Simulation summary

- layered hexagonal (held flat) GaN with Sr on 12.5% of the cation sites and Ge on 12.5% of the cation sites, stress-free, one quasi-random Ga36Sr6Ge6N48 cell: r2SCAN (remark: not checked against measurements) cell length a 3.444 angstrom, cell length c 4.934 angstrom
- Br-covered InP(110) at a coverage of 16.3 Br atoms/nm², starting from the clean surface, 1.47 nm² cell: r²SCAN+rVV10 (remark: a lower structure may exist; a rebuilt layer, which a real surface needn't reach; from a provisional projection) ⟨ICOHP⟩ of intact In–P back bonds before modification (lifted surface In bearing 3 added Br) -4.64 eV, mean ICOHP per surviving In–P back bond on the modified surface (lifted surface In bonded to 3 of the added Br atoms) -3.29 eV
- cluster of 6 Nb atoms on the bare GaN(101̄0) surface, lowest form found, unreacted with the surface: PBEsol (remark: the same calculation in r2SCAN+rVV10 missed its lab check; the intact adatom is only metastable; a larger cell may hold a lower, longer shape; rests on an intact structure that is metastable against reacting with the surface; the flat form isn't level) Eb = [n E_adatom/slab − E_cluster/slab − (n − 1) E_slab]/n 0.72 eV, E_(N−1) + E1 − EN (adsorbed clusters and isolated adatom) 1.13 eV
- 4H-SiC, C-Mg pair (C(Si)–Mg(Si)), 4H polytype, charge 0, spin 1, on the hexagonal site of Si and the quasi-cubic site of Si, about C1 symmetry, nucleus: Si with 4 C at 1.82 to 1.89 Å, 1.86 Å from the atom with the most spin: HSE06 (remark: the ground state is unsure; the isotropic part lacks core polarization) eigenvalue of A(²⁹Si) closest to zero 20.0 MHz, ²⁹Si principal hyperfine coupling constant (intermediate in magnitude) 20.2 MHz, largest-magnitude principal value of the ²⁹Si hyperfine tensor 21.1 MHz
- non-crystalline In-Ga oxide of metal composition In:Ga = 1:2, In atom (bonded to 5 O at 2.05 to 2.19 Å), defect-free, quenched sample 4: r²SCAN with semicore states (remark: such values missed their lab check, which had only other elements; a learned potential made the glass) nuclear quadrupole interaction constant C_Q(¹¹⁵In) 180 MHz
- α-Al2O3 in R-3c, F on O's site next to Hf on Al's site, charge +1, spin 1/2, about C1 symmetry, nucleus: O with 3 Al at 1.81 to 1.96 Å and 1 Hf at 2.12 Å, 2.12 Å from the atom with the most spin: DD-PBE0 on HSE06 geometries isotropic ¹⁷O hyperfine constant A_iso -23.4 MHz, anisotropic ¹⁷O hyperfine coupling constant b (A∥ = a + 2b) -8.04 MHz, nuclear quadrupole coupling constant of ¹⁷O 2.39 MHz, atomic spin population (Voronoi partitioning) 0.071 electrons
- reaction Ni(tmeda)(C2H4)Cl* → Ni(tmeda)Cl* + C2H4* on Al-terminated Ni2Al3(10-11), tmeda: tetramethylethylenediamine: r²SCAN+rVV10//rev-vdW-DF2 (remark: this method puts whole depositions too far uphill) energy change of the surface reaction, each species adsorbed on its own -2.22 eV
- non-crystalline Ga-Zn oxide of metal composition Ga:Zn = 1:2, O atom (neighbours Ga at 1.89 Å (which has 4 O), Ga at 1.90 Å (5 O), Zn at 2.01 Å (4 O), Zn at 2.45 Å (5 O)), defect-free, quenched sample 1, 1 eV broadening, energy scale calibrated to ZnO's measured peak: r²SCAN with half a core hole (remark: not checked against measurements; a learned potential made the glass) peak absorption cross section at the oxygen K edge (1st peak out of 3) 0.99 Mb, cross section at the 2nd of 3 maxima in the O K-edge NEXAFS 0.99 Mb, O K-edge absorption cross section at the 3rd of 3 peaks 0.40 Mb
- Ti₂AlC in P6₃/mmc, hexagonal, substitutional Ga on the Al site: r2SCAN partial charge on gallium from Bader analysis -1.14 e, Ga magnetic moment 0 μ_B, relaxation volume -0.8 Å^3, minimum Ga-Ti distance 2.87 angstrom, minimum Ga-Al distance 3.07 angstrom
- clean adatom/rest-atom reconstructed Si(111)-(2×2) after uptake of 3.9 HCl/nm², removal of one surface atom as SiCl2(g), 1.53 nm² cell: rev-vdW-DF2//r²SCAN+rVV10 (remark: not checked against measurements; a rebuilt layer, which a real surface needn't reach; an upper bound) energy of removal at the most favourable site found, using surface ligands where any are needed 4.55 eV
- isolated Mo adatom at the A step of stepped Pd(111) (square microfacet): transition-state theory on r²SCAN+rVV10 with PBEsol's prefactor (remark: this method missed its lab check on barriers; the adatom is metastable, as it's lower once it enters or rearranges the surface; functionals disagree on its spin; the slab's magnetism may be an artefact; the prefactor is assumed, and may be tenfold off; only a scale, as the barrier is under 3 kT) single-path rate of terrace migration by hopping at 25 °C 4.6e+11 s⁻¹, single-path rate of terrace migration by hopping at 100 °C 7.3e+11 s⁻¹, single-path rate of terrace migration by hopping at 250 °C 1.2e+12 s⁻¹, single-path rate of terrace migration by hopping at 400 °C 1.6e+12 s⁻¹
- one Cs atom on free-standing monolayer 1T-HfS2 with one S vacancy in the upper face: HSE06+rVV10 on r²SCAN+rVV10 geometries (remark: not checked against measurements; may not be converged) activation energy for passing through the sheet from above, starting from the landing site 6.04 eV, through-layer migration barrier for an atom landing on the lower face, relative to its landing site 5.83 eV
- an extra Bi atom in hydrogenated amorphous silicon nitride (SiN:H) with 20% H, charge +2, Fermi level at mid-gap, mean over cells' lowest sites: PBEsol on r²SCAN geometries (remark: not checked against measurements; the glass is a bond-switching model; the guest binds to a flaw of the glass in some cells) solution energy with bulk bismuth as the reference state 3.44 eV, solution energy relative to a free bismuth atom 0.54 eV
- GaN (wurtzite), Ca content 16.7% and Ti content 16.7% of cation sites, (0001) film at +2% biaxial strain, one quasi-random Ga32Ca8Ti8N48 cell: HSE06 on r²SCAN+rVV10 geometries (remark: this method missed its lab check) calculated electronic band gap (counting any defect levels) 2.63 eV
- InGaZnO₄ in the amorphous state, O atom (bonded to 2 In and 1 Zn; 2.97 Å from the defect) at an O vacancy holding one H (charge -1; as H on metal; the missing O was bonded to 1 In, 2 Ga and 1 Zn; nearest metals Zn at 1.9 Å, Ga at 1.9 Å, In at 2.5 Å, Ga at 2.9 Å and Ga at 3.1 Å): LAK on r²SCAN geometries (remark: such values missed their lab check; a learned potential made the glass; it may ionize in a larger cell; metals trap two of the electrons, and in HSE06 such forms are almost never as stable as charge +1; includes a lasting rearrangement of the glass) ¹⁷O quadrupole coupling constant (C_Q) 4.56 MHz
- a-In–Ga–Zn–O with cation ratio In:Ga:Zn = 1:4:1, O atom (bonded to 1 In and 2 Ga; 3.84 Å from the defect) at an O vacancy (charge 0; the missing O was bonded to 3 Ga; nearest metals Ga at 1.5 Å, Ga at 1.7 Å, Ga at 2.5 Å, Ga at 3.3 Å and Ga at 3.5 Å): LAK on r²SCAN geometries (remark: such values missed their lab check; a learned potential made the glass) ¹⁷O quadrupole coupling constant (C_Q) 2.89 MHz
- AlN, Ge-O pair (Ge(Al)–O(N)), charge -1, spin 1/2, about C1 symmetry, nucleus: Al with 1 O at 1.84 Å and 3 N at 1.90 to 1.96 Å, 2.77 Å from the atom with the most spin: PBEsol on HSE06 geometries (remark: this charge is never the stable one; the sign means little, as η is near 1) ²⁷Al quadrupolar coupling constant -3.41 MHz
- a-In–Ga–Zn–O with cation ratio In:Ga:Zn = 1:1:2, O atom (bonded to 3 Zn; 3.38 Å from the defect) at an O vacancy with one H 2.4 Å away (charge -1; as H on metal; the missing O was bonded to 1 In, 1 Ga and 2 Zn; the metals nearest to the vacant site are Zn at 1.5 Å, Zn at 1.6 Å, In at 2.0 Å, Ga at 3.0 Å and Ga at 3.6 Å): r2SCAN (remark: such values missed their lab check; a learned potential made the glass; it may ionize in a larger cell; metals trap two of the electrons, and in HSE06 such forms are almost never as stable as charge +1; includes a lasting rearrangement of the glass) ¹⁷O quadrupole coupling constant (C_Q) 4.65 MHz, quadrupolar asymmetry 0.10
- gas-phase ion-pair formation e⁻ + Ti(NMe2)2(OH) → Ti(NMe2)(OH)⁻ + NMe2⁺ (rearranged) + e⁻: ωB97M-V//ωB97X-D3(BJ) (remark: not checked against measurements) thermochemical onset at 0 K 8.84 eV
- alpha-quartz SiO₂, P-Zr pair (P(Si)–Zr(Si)), charge 0, spin 1/2, about C1 symmetry, nucleus: P with 4 O at 1.58 to 1.73 Å, part of the defect and with the most spin: HSE06 (remark: this charge is never the stable one; the isotropic part lacks core polarization) ³¹P principal hyperfine coupling constant (smallest in magnitude) 3171 MHz, ³¹P hyperfine parameter Ayy (principal value of intermediate magnitude) 3206 MHz, largest-magnitude eigenvalue of A(³¹P) 3638 MHz
- gaseous IrH(acac)(CH3)(cod), acac: acetylacetonate, cod: 1,5-cyclooctadiene: ωB97X-D3(BJ) (remark: a species has a lower, rearranged form) μ 2.14 D
- non-crystalline In-Zn oxide of metal composition In:Zn = 1:1, Zn atom (bonded to 4 O; 3.92 Å from the defect) at interstitial H (charge -1; as a hydroxyl; nearest metals In at 2.5 Å, In at 2.7 Å, In at 2.8 Å, In at 2.8 Å and In at 3.1 Å): HSE06 on r²SCAN geometries (remark: such values missed their lab check; a learned potential made the glass; it may ionize in a larger cell; metals trap two of the electrons, and in HSE06 such forms are almost never as stable as charge +1) ⁶⁷Zn C_Q 11.9 MHz
- W substitutional for Cu at the θ-CuAl₂ (211) twin boundary, substituting for Cu 2.8 Å from the boundary plane, one solute atom per 0.74 nm²: r2SCAN (remark: not checked against measurements) segregation energy relative to a substitutional site in bulk CuAl₂ (negative = favorable segregation) -0.33 eV
- a-In–Ga–Zn–O with cation ratio In:Ga:Zn = 2:1:3, O atom (bonded to 1 In and 2 Ga; 3.99 Å from the defect) at an O vacancy holding one H (charge -1; as H on metal; the missing O was bonded to 1 In and 3 Zn; nearest metals In at 1.6 Å, Zn at 2.0 Å, Zn at 2.0 Å, Zn at 2.2 Å and Zn at 3.1 Å): HSE06 on r²SCAN geometries (remark: such values missed their lab check; a learned potential made the glass; it may ionize in a larger cell; metals trap two of the electrons, and in HSE06 such forms are almost never as stable as charge +1) ¹⁷O quadrupole coupling constant (C_Q) 4.98 MHz